First-principles data

| formula | symmetry | system | method | result |
|---|---|---|---|---|
| InAlPSb | P3m1, trigonal | - | r2SCAN | density of states N(E) averaged over approximately E<sub>F</sub> ± 0.2 eV 0.028 states/eV per atom; G<sub>VRH</sub> 30.95 GPa; Young's modulus E in the Hill approximation 78.91 GPa; elastic stiffness c11 99.69 GPa; elastic stiffness c12 37.93 GPa; elastic stiffness c13 30.33 GPa |
| WNi2 | Cmcm | -1% biaxial strain in the (001) plane | PBEsol | density of states N(E) averaged over approximately E<sub>F</sub> ± 0.2 eV 0.735 states/eV per atom; elastic strain energy 4.447 meV/atom; half-trace of the in-plane stress tensor (compression negative) -5.827 GPa |
| ZrTa<sub>2</sub>Ti<sub>3</sub>Ge<sub>2</sub>Si | Amm2, orthorhombic | - | optB86b-vdW | density of states N(E) averaged over approximately E<sub>F</sub> ± 0.2 eV 0.370 states/eV per atom |
| Zr<sub>6</sub>In<sub>2</sub>N | P4/mmm, tetragonal | ε_[110] = -0.5%, uniaxial | WC | density of states N(E) averaged over approximately E<sub>F</sub> ± 0.2 eV 1.012 states/eV per atom |
| Zr<sub>6</sub>SiAs<sub>2</sub> | P-62m, hexagonal | - | PBEsol | density of states N(E) averaged over approximately E<sub>F</sub> ± 0.2 eV 0.356 states/eV per atom; G<sub>VRH</sub> 74.42 GPa; Young's modulus E in the Hill approximation 189.2 GPa; elastic stiffness c11 237.3 GPa; elastic stiffness c12 101.8 GPa; elastic stiffness c13 87.18 GPa |
| Nb<sub>2</sub>TiZr<sub>2</sub>N<sub>5</sub> | R3m, rhombohedral | - | r2SCAN | density of states N(E) averaged over approximately E<sub>F</sub> ± 0.2 eV 0.372 states/eV per atom |
| 1T-niobium diselenide | P-3m1, trigonal | under +1.5% shear between [0001] and [11-20] | TM | density of states N(E) averaged over approximately E<sub>F</sub> ± 0.2 eV 0.606 states/eV per atom; mean carrier speed at the Fermi energy 4.540 10⁵ m/s |
| La<sub>6</sub>FeCoSn<sub>2</sub> | I4mm, tetragonal | uniaxial ε_[100] = -3%, ε<sub>⊥</sub> = 0 | optB88-vdW | density of states N(E) averaged over approximately E<sub>F</sub> ± 0.2 eV 0.662 states/eV per atom |